Computed values

one C atom on free-standing graphene with a four-atom hole (one C and its three neighbours)
functional: HSE06-D3(BJ) on r2SCAN+rVV10 geometries
remark: barely checked against measurements
adsorption energy at the most favorable site (isolated-atom reference, positive if exothermic): 8.71 eV
deepest-site energy referenced to an adatom on the defect-free sheet: -7.74 eV

4H-SiC (P6<sub>3</sub>mc), Mg substitutional on Si next to a vanadium substitutional on Si, 4H polytype, charge +1, spin 1, on the hexagonal site of Si and the quasi-cubic site of Si, about Cs symmetry, nucleus: Si with 4 C at 1.86 to 1.89 Å, 1.86 Å from the atom with the most spin, mean of 2 alike
functional: HSE06
net spin within the atom's Voronoi cell: 0.008 electrons
net s-electron spin within the atom's projector augmented-wave sphere: -0.003 electrons
site-projected net spin of p character (PAW sphere): -0.004 electrons
d-projected spin magnetization within the atom's PAW sphere: 0.009 electrons

gaseous Co(NO)(NMe3), name: nitrosyl(trimethylamine)cobalt
functional: ωB97M-V//ωB97X-D3(BJ)
remark: not checked against measurements; the ion is at best metastable; spin-contaminated
adiabatic electron affinity (anion is a weakly bound complex of fragments): -0.22 eV

the aqueous cleavage of the Ge-Ge bond of GeH2(OH)-GeH3 (a cluster model of germanium) by water (helped by NH3), 3 further explicit waters, etchant at 1 mol/L, associative path
functional: r2SCAN-D4/SMD//B3LYP-D4
remark: this method missed its lab check; ωB97M-V's barriers for Ge and SiGe are far above those from measured etch rates
free energy of activation ΔG<sub>act</sub> (25 °C, max. rise from reactants or any prior minimum): 98.5 kJ/mol
decadic logarithm of the Eyring–Polanyi rate per bond in s⁻¹ at 25 °C with etchant at 1 mol dm⁻³: -4.5

clean Si(100)-p(2×2) (buckled dimers) + 1.7 HF/nm², recoil ejection of SiF from the surface, single trajectory, recoil energy 8.453 eV, whole SiF group kicked along the outward surface normal, 3 Si–Si bonds to the surface, group's Si atom 1.50 Å below the topmost atom, 1.18 nm² cell, 0 K
functional: r2SCAN molecular dynamics
potential energy gained by the system at time 8.8 fs: 0.94 eV
potential energy gained by the system at time 19.3 fs: 2.89 eV
potential energy gained by the system at time 31.3 fs: 4.51 eV
potential energy gained by the system at time 44.8 fs: 5.12 eV
potential energy gained by the system at time 61.3 fs: 5.45 eV
potential energy gained by the system at time 79.3 fs: 6.03 eV

InP, Sn substitutional on In next to a P vacancy, most stable geometry for each charge state
functional: DD-r2SCAN
relaxation volume for q = +2, E<sub>F</sub> at the VBM: 6.6 Å³
V<sub>rel</sub> (q = +2, E<sub>F</sub> = CBM): 34.7 Å³
rate of change of the formation energy with equibiaxial tensile strain in (001), charge +2, Fermi level at the top of the valence band: -27 meV/%
lowest slope of formation energy vs. tensile strain among defect orientations, uniaxial stress along [110], charge +2, Fermi level at the valence band maximum: -14 meV/%
strain coefficient of the formation energy (tension positive) for uniaxial loading along [110] with free lateral relaxation, most positive over orientations, charge +2, Fermi level at E<sub>V</sub>: -12 meV/%

amorphous In-Ga-Zn oxide (In:Ga:Zn = 5:1:3), O atom (bonded to 2 In and 1 Ga; 3.73 Å from the defect) at interstitial H (charge -1; as H on metal; nearest metals Zn at 1.7 Å, In at 1.9 Å, In at 2.7 Å, In at 3.3 Å and Ga at 3.3 Å)
functional: LAK on r2SCAN geometries
remark: such values missed their lab check; a learned potential made the glass; usually not the lowest form at this charge
NQCC C_Q for ¹⁷O: 5.08 MHz

a-In–Ga–Zn–O with cation ratio In:Ga:Zn = 1:3:6, O atom (neighbours Zn at 1.97 Å (which has 4 O), Zn at 1.98 Å (3 O), Zn at 2.03 Å (4 O), In at 2.14 Å (3 O); 3.14 Å from the defect) at an O vacancy holding one H (charge 0; as H on metal; the missing O was bonded to 4 Zn; nearest metals Zn at 1.8 Å, Zn at 2.2 Å, Zn at 2.8 Å, Zn at 2.9 Å and In at 3.4 Å)
functional: r²SCAN
remark: a learned potential made the glass; it may ionize in a larger cell; this form is never the stable one in HSE06
s-channel spin population in the atom's projector augmented-wave sphere: 0.013 electrons
spin-up minus spin-down p occupancy of the atom's PAW sphere: 0.079 electrons

amorphous In-Ga-Zn oxide (In:Ga:Zn = 1:1:2), O atom (neighbours Ga at 1.81 Å (which has 4 O), Ga at 1.89 Å (4 O), Zn at 1.95 Å (4 O); 3.24 Å from the defect) at an O vacancy with one H 2.4 Å away (charge -1; as H on metal; the missing O was bonded to 1 In, 1 Ga and 2 Zn; the metals nearest to the vacant site are Zn at 1.5 Å, Zn at 1.6 Å, In at 2.0 Å, Ga at 3.0 Å and Ga at 3.6 Å)
functional: r²SCAN
remark: not checked against measurements; a learned potential made the glass; it may ionize in a larger cell; metals trap two of the electrons, and in HSE06 such forms are almost never as stable as charge +1; includes a lasting rearrangement of the glass; without the cell's charged background, about 0.2 eV higher per unit of positive charge; with the core hole its sign may differ
O 1s binding energy shift in the initial-state approximation, relative to the O mean in the pristine film: -0.04 eV
O 1s binding energy shift in the initial-state approximation, relative to the same atom without the defect: -0.58 eV

Ni<sub>2</sub>Si (Pnma), Cd substitutional on Ni, lowest-energy inequivalent site, rich limits bounded by the elemental phases or spontaneous vacancy formation, competing compounds not considered
functional: r²SCAN
remark: not checked against measurements
solution energy of Cd under Ni-rich conditions, relative to bulk Cd: 2.71 eV
solution energy of Cd under Si-rich conditions, relative to bulk Cd: 1.92 eV

gas-phase ligand exchange Ti(N(CH3)2)2Cl2 + SiH3N(CH3)2 → Ti(N(CH3)2)3Cl + SiH3Cl
functional: ωB97X-D3(BJ)
interatomic distance R(Ti-N) of the newly created bond in the first product: 1.86 Å
Mayer's bond order for the new titanium-nitrogen bond in the first-listed product: 1.06
partial atomic charge (Hirshfeld) on Ti in product 1: 0.45 e
interatomic distance R(Si-Cl) of the newly created bond in the second product: 2.05 Å
Mayer bond order of the second product's new silicon–chlorine bond: 1.13
Hirshfeld (stockholder) charge on the second product's Si atom: 0.34 e

amorphous In-Ga mixed oxide with a molar In-to-Ga ratio of 3:1, O atom (bonded to 1 In and 2 Ga; 3.14 Å from the defect) at an O vacancy (charge +2; the missing O was bonded to 2 In and 1 Ga; nearest metals Ga at 2.0 Å, In at 2.5 Å, In at 3.0 Å, In at 3.2 Å and Ga at 3.4 Å)
functional: r²SCAN
remark: such values missed their lab check; a learned potential made the glass; includes a lasting rearrangement of the glass
NQCC C_Q for ¹⁷O: 5.24 MHz
asymmetry η<sub>Q</sub> of the quadrupole coupling tensor: 0.05

amorphous In-Zn oxide (In:Zn = 5:1), O atom (bonded to 4 In; to 3 In without the defect; 3.34 Å from the defect) at an O vacancy (charge +2; the missing O was bonded to 3 In and 1 Zn; nearest metals Zn at 2.1 Å, In at 2.4 Å, In at 2.5 Å, In at 2.6 Å and In at 3.1 Å)
functional: r²SCAN
remark: not checked against measurements; a learned potential made the glass; without the cell's charged background, about 0.2 eV higher per unit of positive charge; with the core hole its sign may differ
O 1s binding energy shift in the initial-state approximation, relative to the O mean in the pristine film: -0.42 eV
O 1s binding energy shift in the initial-state approximation, relative to the same atom without the defect: -0.10 eV

initially bare CoSi2(111), ending in a Si-Co-Si trilayer, after adsorbing 3.6 I per nm², removal of one surface atom as CoI3(g), 1.10 nm² cell
functional: rev-vdW-DF2//r2SCAN+rVV10
remark: not checked against measurements; an upper bound
energy required for removal at the least strongly held site found, any ligands being taken from the surface: 6.00 eV

clean GaAs(110) surface, C atom (in CH3O; bonded to 3 H and O) of the adsorbed product of the step MeOH → OMe* + H* (MeOH dissociates at a bond to H), adsorbed at an areal density of 0.74/nm²
functional: r2SCAN ΔSCF on r2SCAN+rVV10 geometries
remark: not checked against measurements; the product may have lower forms
binding-energy shift of the C 1s XPS peak relative to C attached to 3 H and one O in gaseous methyl alcohol: -2.09 eV
initial-state part of the C 1s shift (relative to C bonded to 3 H and O in gaseous MeOH): -0.13 eV
final-state (screening) part of the C 1s shift (relative to C bonded to 3 H and O in gaseous MeOH): -1.96 eV

Si–Si hydrolysis of Si(SiH<sub>3</sub>)<sub>2</sub>(OH)-SiH<sub>3</sub> (silicon cluster model, aqueous, NH<sub>3</sub>-assisted), 3 additional explicit water molecules, 1 M etchant, direct pathway without adduct formation
functional: r2SCAN-D4/SMD//B3LYP-D4
remark: this method missed its lab check; the change with temperature is unreliable
decadic logarithm of the Eyring–Polanyi rate per bond in s⁻¹ at 80 °C with etchant at 1 mol dm⁻³: 2.8

amorphous In-Ga mixed oxide with a molar In-to-Ga ratio of 2:1, Ga atom (bonded to 5 O; 3.63 Å from the defect) at an O vacancy holding one H (charge -1; as H on metal; the missing O was bonded to 2 In and 1 Ga; nearest metals Ga at 1.6 Å, In at 1.9 Å, In at 2.4 Å, In at 3.1 Å and Ga at 3.1 Å)
functional: r²SCAN
remark: not checked against measurements; a learned potential made the glass; metals trap two of the electrons, and in HSE06 such forms are almost never as stable as charge +1; without the cell's charged background, about 0.2 eV higher per unit of positive charge; with the core hole its sign may differ
Ga 1s binding energy shift in the initial-state approximation, relative to the Ga mean in the pristine film: -0.22 eV
Ga 1s binding energy shift in the initial-state approximation, relative to the same atom without the defect: -0.12 eV

ZrO<sub>2</sub> in the tetragonal P42/nmc structure with Sc replacing 12.5% of the cations, charge-balanced by vacancies on 3.12% of the O sites, +2% biaxial strain relative to the polar phase's (111) plane, lowest-energy orientation for this phase, one Zr<sub>28</sub>Sc<sub>4</sub>O<sub>62</sub> SQS cell
functional: LDA
remark: the same calculation in r2SCAN+rVV10 missed its lab check; the tetragonal cell is distorted, and is tetragonal only on average
total energy minus that of the monoclinic film: -45.5 meV per formula unit

CH3CH2OH adsorbed on Ru(0001) precovered with 0.6 cymene per nm², 1.59 nm² cell, cymene: p-cymene
functional: optB88-vdW//rev-vdW-DF2
remark: the same calculation in rev-vdW-DF2 missed its lab check on clean surfaces
adsorption energy E<sub>ads</sub> (negative = bound): -0.81 eV

the reaction HCOOH* → HCO* + OH* on Mo(321) precovered with 2.4 (Cp) per nm², 1.67 nm² cell
functional: r2SCAN+rVV10//rev-vdW-DF2
remark: the same calculation in rev-vdW-DF2 missed its lab check on clean surfaces' barriers; the layer has a lower arrangement that the search missed; any barrier to entering the layer is left out
apparent activation energy relative to the gas-phase reactant: -1.77 eV

a-In–Ga–Zn–O with cation ratio In:Ga:Zn = 3:1:1, In atom (bonded to 5 O; 3.90 Å from the defect) at an O vacancy holding two H (charge 0; as two H on metals; the missing O was bonded to 2 In and 1 Ga; nearest metals In at 1.8 Å, Ga at 2.0 Å, In at 2.9 Å, Zn at 3.1 Å and In at 3.3 Å)
functional: LAK on r2SCAN geometries
remark: such values missed their lab check, which had only other elements; a learned potential made the glass; includes a lasting rearrangement of the glass
¹¹⁵In nuclear quadrupole coupling constant (C_Q): -256 MHz

first transition state in the aqueous cleavage of the Ge-Ge bond of Ge(OH)3-GeH3 (a cluster model of germanium) by acid hydrolysis with H3O⁺, 3 further explicit waters, etchant at 1 mol/L, associative path; at this point: Ge-O forms and H transfer
functional: B3LYP-D4/C-PCM
Ge–Ge distance to the leaving group: 2.434 Å
abs(ν<sub>imag</sub>): 558 1/cm
forming Ge–O bond distance: 2.623 Å
angle between the incoming and leaving groups at the reaction center: 78 °

hydroxylated monoclinic HfO2(-111), with 2.3 terminal OH and 2.3 bridging OH per nm², reaction O-SiH(NMe2)2* + H2O → O-SiH(NMe2)(OH)* + HNMe2 (co-reactant's ligand exchange; following O-H* + SiH(NMe2)3 → O-SiH(NMe2)2* + HNMe2; the grafted Si is bonded to one O of the surface), 1.31 nm² cell
functional: r2SCAN+rVV10
newly formed Si–O bond distance in the final state: 1.74 Å

LiF(100), reaction Li* + F* + Htfac(g) → Li(tfac)* + HF(g) (tfac = trifluoroacetylacetonate) at a top Li atom (originally bonded to 5 F), 1.18 nm² cell
functional: ωB97M-V//r2SCAN+rVV10
remark: not checked against measurements
ligand uptake energy (negative = exothermic): 0.80 eV

gaseous Zr(OMe)4(SMe2), name: (dimethyl sulfide)tetramethoxozirconium
functional: B2GP-PLYP-D3(BJ)//ωB97X-D3(BJ)
remark: not checked against measurements
first vertical ionization energy: 8.81 eV
adiabatic ionisation potential (AIP): 7.82 eV

2H-WSe<sub>2</sub>, Re substitutional on W next to an interstitial H atom, 2H polytype, at the measured lattice, charge 0, C2v symmetry, local vibrational mode: the highest of 3, an asymmetric W-H-W stretch
functional: RPBE
harmonic wavenumber: 1379 1/cm

surface reaction WO<sub>2</sub>Cl<sub>2</sub>_ad → WOCl<sub>2</sub>_ad + O_ad on Si-terminated WSi<sub>2</sub>(112) (tetragonal phase) in the presence of 7.2 coadsorbed H per nm², slab area 1.24 × 10⁻¹⁴ cm² per cell
functional: harmonic transition-state theory on rev-vdW-DF2
remark: this method missed its lab check on clean surfaces' barriers; the layer rearranges into a higher form than its reference, and a lower one may exist; may be too fast, as any rise to the separated fragments isn't counted
log10(k<sub>1</sub>/s⁻¹), forward step, T = 200 °C: 2.0
log10(k<sub>1</sub>/s⁻¹), forward step, T = 300 °C: 3.9
log10(k<sub>1</sub>/s⁻¹), forward step, T = 400 °C: 5.1

hydroxylated monoclinic ZrO<sub>2</sub>(-111) surface (4.5 bridging OH/nm²), surface Zr atom (bonded to 6 O, and to S of the adsorbate; 1.6 Å below the adsorbate-free surface's top heavy atom) beside intact adsorbed H2S, adsorbed at an areal density of 0.75/nm²
functional: PBEsol ΔSCF on r2SCAN+rVV10 geometries
remark: its lab check passed, but had no case like this; at best metastable, as a reacted form is lower; less sure for a transition metal in a compound
Zr 3d5/2 core-level shift with respect to the substrate line: -0.23 eV

rutile GeO2 (P42/mnm) with Mo on 2.08% of the Ge sites (7.5×10²⁰ cm⁻³), periodic array of neutral dopants, at the undoped r2SCAN lattice, no spin-orbit coupling
functional: TASK on r2SCAN geometries
remark: not checked against measurements
mean position of the second-lowest minority-spin-channel Mo-d state in the conduction band with respect to the valence-band top: 4.74 eV
lower band edge of the second-lowest Mo d minority-spin level in the CB above the VB edge: 4.72 eV
E<sub>max</sub> of the second-lowest minority-spin Mo d level in the CB, referenced to the valence band maximum: 4.75 eV
filling of the second minority-spin Mo d level counted up from the lowest, in the conduction band: 0.0 %
Mo weight of the second-lowest minority-spin Mo d state in the conduction band: 68 %

a-In–Ga–Zn–O with cation ratio In:Ga:Zn = 2:1:2, O atom (bonded to 1 In, 1 Ga and 1 Zn at 1.79 to 2.14 Å), sample 7, generated by quenching, no defect introduced
functional: r2SCAN with semicore states
remark: such values missed their lab check; a learned potential made the glass; the sign means little, as η is near 1
NQCC C_Q for ¹⁷O: 4.19 MHz

rutile TiO<sub>2</sub>, Al substitutional on Ti next to a Mg substitutional on Ti, charge 0, spin 1/2, about C1 symmetry, nucleus: O with 1 Ti at 1.80 Å, 1 Al at 1.85 Å and 1 Mg at 2.04 Å, 2.5 Å from the atom with the most spin
functional: HSE06
remark: a lower, rearranged state exists
oxygen-17 hyperfine interaction tensor eigenvalue closest to zero: 6.34 MHz
oxygen-17 hyperfine interaction tensor eigenvalue with the middle absolute value: 7.74 MHz
largest-magnitude principal value of the ¹⁷O hyperfine tensor: -8.51 MHz
A<sub>iso</sub>^core(¹⁷O): 4.58 MHz

bare Ti(0001), ordered monolayer of the carboxylic acid C7H6O2 (R-COOH → RCOO* + ½ H2, R = phenyl), 3.37 molecules per nm², 1 per cell
functional: rev-vdW-DF2
remark: this kind of calculation missed its lab check; r2SCAN+rVV10's magnetism here may be an artefact; such tilts were far too large; a carboxylate has bent over, and binds through its carbon too; without spin, though the layer may be magnetic
tail-group tilt (from surface normal): 25 °